Simulation summary

When CuMnF4 (P-1, no. 2) is calculated with r²SCAN, the ρ is 4.45 g/cm3, the decomposition energy ΔE_d (compound minus competing phases) is 23 meV per atom and the cohesive energy per atom is 4.13 eV per atom.